Compound; Symmetry; Theory; Theoretical band gap [eV]
La2Al3Pb; Pmm2; r2SCAN; 0.00